Computed values

[r²SCAN+D3(BJ)] monoclinic Pt3Zr2Se10 in C2/m, 2D slab, 1L: formation energy from the elements = -0.77 eV per atom
[r²SCAN+rVV10] orthorhombic Hg2BeTe3 in Cmc21 (remark: doubtful: it includes the strain energy of another functional's geometry): formation energy from the elements = -0.24 eV per atom
[DFT-HSE06] NbV5C4 in P4/m: formation energy from the elements = -0.37 eV per atom
[vdW-DF2] hexagonal CuPt3Sc3Ge2 in P-62m (remark: doubtful: it includes the strain energy of another functional's geometry): formation energy from the elements = -0.78 eV per atom
[rMS-RPBEl] CsRbV2N4 in F-43m: formation energy from the elements = -0.60 eV per atom
[DFT-r2SCAN] monoclinic MgCa3Ge8O20 in Pm: formation energy from the elements = -2.27 eV per atom
[SevenNet-l3i5+D3(BJ) (machine-learned potential)] cubic cesium sodium lanthanum bromide: formation energy from the elements = -2.09 eV per atom
[PET-OMat-S (machine-learned potential)] hexagonal Ag3Ca3PSb2 in P-62m: formation energy from the elements = -0.68 eV per atom
[PET-OMat-S (machine-learned potential)] orthorhombic Ag5SrSe4 in Immm: formation energy from the elements = -0.43 eV per atom
[DFT (LDA)] tetragonal Nb4TiC4 in I4/m (remark: doubtful: it includes the strain energy of another functional's geometry): formation energy from the elements = -0.70 eV per atom
[rVV10] PtSnMoS6 in P312, sheet, 1 layer: formation energy from the elements = -0.39 eV per atom
[DFT-PBEsol] orthorhombic NiSc3C4 in Immm: formation energy from the elements = -0.53 eV per atom
[DFT-PBEsol] tetragonal Bi4Mg2CaSrCs4 in I-42m: formation energy from the elements = -0.63 eV per atom
[MACE-MPA-0 (machine-learned potential)] monoclinic InNbO4 (indium niobate) in C2: formation energy from the elements = -2.31 eV per atom
[DFT-PBEsol] VWO4 in I41md: formation energy from the elements = -2.27 eV per atom
[rMS-RPBEl] monoclinic Zr4MoHfN6 in Pm: formation energy from the elements = -1.37 eV per atom
[PET-OMat-S (machine-learned potential)] tetragonal ZnAg4Mg5 in P4/mmm: formation energy from the elements = -0.22 eV per atom
[DFT-PBEsol] cubic WCoBa2O6 in Fm-3m: formation energy from the elements = -2.42 eV per atom
[SevenNet-l3i5 (machine-learned potential)] rhombohedral GaNi2La in R-3m: formation energy from the elements = -0.54 eV per atom
[DFT-r2SCAN] monoclinic ZnAg4 in C2/m: formation energy from the elements = -0.01 eV per atom
[vdW-DF-cx] tetragonal Ga4Mo2Zr in I4/mmm (remark: doubtful: it includes the strain energy of another functional's geometry): formation energy from the elements = -0.29 eV per atom
[DFT-HSE06] cubic Nb5Ta in F-43m: formation energy from the elements = 0.09 eV per atom
[PET-MAD-S 1.6 (machine-learned potential)] tetragonal Al2RhTa in P4/mmm: formation energy from the elements = -0.69 eV per atom
[PET-OMat-S+D3(BJ) (machine-learned potential)] monoclinic PtI2Br in C2/c: formation energy from the elements = -0.44 eV per atom